a Pca2_1 HfO₂ (111) slab in vacuum (5 cation layers) (bulk P along [001], HCl surface density of 1 per 45 Å² on each of the two faces) was studied in one-shot HSE06 on r²SCAN+rVV10 orbitals and geometries (remark: not checked against measurements; sensitive to the arrangement of H; the k-mesh can miss a band edge), where its ionization energy at the positive polar face equals 6.16 eV, its IE of the P⁻ face equals 8.51 eV, its electron affinity of the positive polar surface equals 2.37 eV, its electron affinity (EA) on the face with negative polarisation charge equals 4.72 eV and its theoretical Eg (counting any surface states) equals 3.8 eV.
Within r²SCAN+rVV10, a free-standing (-101) film of 8 cation layers cut from monoclinic (P21/c) ZrO2 (with 1 H2O taken up on each face per 35 Å² cell) (remark: not checked against measurements; sensitive to the arrangement of H; the k-mesh can miss a band edge) is found to have an IP (average of both sides) of 6.99 eV, a χ (mean of both faces) of 2.73 eV and a theoretical Eg (counting any surface states) of 4.3 eV.
a freestanding (110)-oriented tetragonal Hf₀.₅Zr₀.₅O₂ (P42/nmc) thin film with a thickness of 6 cation layers (3.6 × 3.6 × 5.2 Å cell setting, Hf/Zr ordered in alternate layers, 1 excess O bound as peroxide per 26 Å² of each surface) was studied in r²SCAN+rVV10 (remark: not checked against measurements; it may have no barrier to the lower form; only metastable; the k-mesh can miss a band edge), where its ionisation energy on the higher-vacuum-level side equals 7.30 eV, its surface ionization potential on the side where the vacuum level lies lower equals 7.22 eV, its higher-vacuum-level-side electron affinity equals 3.36 eV, its electron affinity relative to the lower of the film's two vacuum levels equals 3.28 eV and its theoretical Eg (counting any surface states) equals 3.9 eV.